compound, space group, system, functional, mean separation of the defect's aluminum atom from 4 neighbouring oxygen atoms [angstrom]
InGaZnO4, P2/m, "Al on Zn's site, Ga and Zn ordered in rows, charge +1, Cs symmetry", HSE06 at r²SCAN's lattice, 1.814